r2SCAN meta-GGA gives InGaBAlP4 [Pm] (-3.6% uniaxial strain along [001], other dimensions held) a lowest optical phonon at the zone centre (negative if imaginary) of 63.98 cm⁻¹.